Computed values

Q: What does PET-OMAD give for HfO2 in Pnma (temperature: 300)?
A: The phonon thermal conductivity in the direction of highest conductivity at room temperature from Boltzmann transport calculations with an ML potential is 16.86 W/mK, the phonon thermal conductivity κph in the direction where it is lowest, from the Boltzmann equation with an ML potential at room temperature is 10.1 W/mK, the max/min LTC anisotropy at room temperature (MLIP-BTE) is 1.67, the mean phonon thermal conductivity κph at room temperature for isotopically pure material (Boltzmann transport, machine-learned force field) is 13.97 W/mK, the avg. phonon linewidth/frequency (300 K, BTE, ML potential) is 1.7 % and the phonon mean-free-path at a normalised accumulated thermal conductivity of 0.5 at room temperature (Peierls–Boltzmann equation, ML interatomic potential) is 44.7 nm.